Computed values

LDA run on Ga2Al3As5 (space group Cm), -2.4% uniaxial strain along [100] finished: total energy per atom referenced to zero strain = 5.222 meV atom⁻¹, uniaxial stress (tension positive) = -3.102 GPa
PBEsol run on potassium hafnium hydride (K2HfH6) (space group P-62m, #189), +1% (0001) biaxial strain finished: total energy per atom referenced to zero strain = 0.685 meV atom⁻¹, mean in-plane normal stress in the tension-positive convention = 0.880 GPa
r²SCAN run on ordered Mg0.75Zn0.25O (space group C2/m, #12), +0.75% (100) biaxial strain finished: total energy per atom referenced to zero strain = 1.250 meV atom⁻¹, mean in-plane normal stress in the tension-positive convention = 2.990 GPa
CHGNet 0.3.0 (machine-learned potential) run on YNi2B2C (space group I4/mmm, #139), -1.2% (100) biaxial strain finished: total energy per atom referenced to zero strain = 1.381 meV atom⁻¹, mean in-plane normal stress in the tension-positive convention = -1.690 GPa
LDA run on wolframite-type ScTaO4, -1% uniaxial deformation along [010] finished: total energy per atom referenced to zero strain = 0.682 meV atom⁻¹, uniaxial stress (tension positive) = -1.629 GPa
PBEsol run on AgHg2InSe4 (space group I-42m), -2% biaxial strain in the (001) plane finished: total energy per atom referenced to zero strain = 2.756 meV atom⁻¹, mean in-plane normal stress in the tension-positive convention = -0.799 GPa
r²SCAN run on AgCuCdSnSeS3 (space group P1), +3% biaxial strain in the (010) plane, other dimensions held finished: total energy per atom referenced to zero strain = 16.71 meV atom⁻¹, mean in-plane normal stress in the tension-positive convention = 3.543 GPa
PBEsol run on magnesium bismuth oxide (MgBi2O6) (space group P4_2/mnm, #136), +2% uniaxial deformation along [001] finished: total energy per atom referenced to zero strain = 3.158 meV atom⁻¹, uniaxial stress (tension positive) = 3.905 GPa
PET-OMat-S (machine-learned potential) run on K2Li2SeTe (space group P4mm, #99), +1.2% uniaxial deformation along [110] finished: total energy per atom referenced to zero strain = 0.454 meV atom⁻¹, uniaxial stress (tension positive) = 0.437 GPa
LDA run on cadmium indium tin oxide (CdIn2SnO6) (space group R3, #146), +1.5% uniaxial deformation along [1-100] finished: total energy per atom referenced to zero strain = 1.544 meV atom⁻¹, uniaxial stress (tension positive) = 2.635 GPa
r2SCAN+D4 run on corundum-type In2S3, (10-10) biaxial strain, ε_∥ = +1%, ε_⊥ = 0 finished: total energy per atom referenced to zero strain = 2.318 meV atom⁻¹, mean in-plane normal stress in the tension-positive convention = 1.831 GPa
PET-MAD-S 1.6 (machine-learned potential) run on calcium tin oxide (Ca2SnO4) (space group Pbam, #55), -3% (001) biaxial strain finished: total energy per atom referenced to zero strain = 19.48 meV atom⁻¹, mean in-plane normal stress in the tension-positive convention = -8.221 GPa
r²SCAN run on ordered Mg0.4Cd0.6Se (space group I-4m2, #119), +0.5% (001) biaxial strain finished: total energy per atom referenced to zero strain = 0.193 meV atom⁻¹, mean in-plane normal stress in the tension-positive convention = 0.218 GPa
AM05 run on chalcopyrite CdGeAs2, +3% uniaxial deformation along [110] finished: total energy per atom referenced to zero strain = 5.011 meV atom⁻¹, uniaxial stress (tension positive) = 2.122 GPa
MACE-MPA-0 (machine-learned potential) run on Ti-Rh-Cu compound TiRhCu (space group C2/c, #15), (010) biaxial strain, ε_∥ = +4.5%, ε_⊥ = 0 finished: total energy per atom referenced to zero strain = 61.33 meV atom⁻¹, mean in-plane normal stress in the tension-positive convention = 13.65 GPa
r²SCAN run on ordered Ge2.5Si0.5N4 (space group F-43m, #216), -0.75% (111) biaxial strain finished: total energy per atom referenced to zero strain = 2.296 meV atom⁻¹, mean in-plane normal stress in the tension-positive convention = -5.177 GPa
rev-vdW-DF2 run on 2H-MoTe2 (space group P63/mmc), -0.5% uniaxial strain along [11-20] finished: total energy per atom referenced to zero strain = 0.253 meV atom⁻¹, uniaxial stress (tension positive) = -0.577 GPa
PBEsol run on spinel CdIn2O4 (space group Fd-3m), -2.4% biaxial strain in the (111) plane finished: total energy per atom referenced to zero strain = 11.90 meV atom⁻¹, mean in-plane normal stress in the tension-positive convention = -5.833 GPa
PET-MAD-S 1.6+D3(BJ) (machine-learned potential) run on BiSAt (space group P2_1/m, #11), +3% uniaxial deformation along [100] finished: total energy per atom referenced to zero strain = 1.008 meV atom⁻¹, uniaxial stress (tension positive) = 0.298 GPa
PET-OMAD-S+D3(BJ) (machine-learned potential) run on InGaY2N4 (space group R3m), +3.6% uniaxial strain along [11-20], other dimensions held finished: total energy per atom referenced to zero strain = 11.57 meV atom⁻¹, uniaxial stress (tension positive) = 6.428 GPa
PBEsol run on zinc-blende CdSe (space group F-43m, #216), (110) biaxial strain, ε_∥ = +2%, ε_⊥ = 0 finished: total energy per atom referenced to zero strain = 7.058 meV atom⁻¹, mean in-plane normal stress in the tension-positive convention = 2.160 GPa
r²SCAN run on Cd4Hg2STe5 (space group P3m1, #156), -1% (0001) biaxial strain finished: total energy per atom referenced to zero strain = 1.448 meV atom⁻¹, mean in-plane normal stress in the tension-positive convention = -0.718 GPa
MACE-MPA-0 (machine-learned potential) run on CsAcSe2 (space group P63/mmc), +0.8% biaxial strain in the (11-20) plane finished: total energy per atom referenced to zero strain = 0.813 meV atom⁻¹, mean in-plane normal stress in the tension-positive convention = 0.412 GPa
PET-OMat-S (machine-learned potential) run on BaLaS2F (space group P4/nmm, #129), -1% (100) biaxial strain finished: total energy per atom referenced to zero strain = 1.395 meV atom⁻¹, mean in-plane normal stress in the tension-positive convention = -0.867 GPa
PBEsol run on ordered Mg0.5Zn0.5O (space group R-3m, #166), shear strain of +3.6% between the [0001] and [11-20] directions finished: total energy per atom referenced to zero strain = 2.682 meV atom⁻¹, shearing stress = 2.495 GPa
PET-OMat-S (machine-learned potential) run on GeSi2C3 (space group Cm, #8), (001) biaxial strain, ε_∥ = +2%, ε_⊥ = 0 finished: total energy per atom referenced to zero strain = 12.79 meV atom⁻¹, mean in-plane normal stress in the tension-positive convention = 8.505 GPa
r²SCAN run on silver aluminum oxide (AgAlO2) (space group P6_3/mmc, #194), shear strain of +3.38% between the [11-20] and [0001] directions finished: total energy per atom referenced to zero strain = 0.740 meV atom⁻¹, shearing stress = 0.618 GPa
PBEsol run on barium lutetium oxide (Ba3Lu4O9) (space group R32, #155), shear strain of +3.6% between the [11-20] and [1-100] directions finished: total energy per atom referenced to zero strain = 3.777 meV atom⁻¹, shearing stress = 2.118 GPa
MACE-MPA-0 (machine-learned potential) run on rock-salt PbSe, shear strain of +3% between the [110] and [001] directions finished: total energy per atom referenced to zero strain = 1.217 meV atom⁻¹, shearing stress = 0.430 GPa
PET-OMat-S (machine-learned potential) run on zinc-blende Si0.5Ge0.5, +0.75% uniaxial deformation along [110] finished: total energy per atom referenced to zero strain = 0.421 meV atom⁻¹, uniaxial stress (tension positive) = 0.913 GPa
TM run on HfO2 (space group Pmn21), +3.38% shear strain between [100] and [010] finished: total energy per atom referenced to zero strain = 3.617 meV atom⁻¹, shearing stress = 3.086 GPa
PET-OMat-S (machine-learned potential) run on calcium lanthanum palladium arsenide (CaLaPd2As2) (space group P-3m1, #164), +3.6% [11-20] uniaxial strain, lateral dimensions fixed finished: total energy per atom referenced to zero strain = 12.54 meV atom⁻¹, uniaxial stress (tension positive) = 4.888 GPa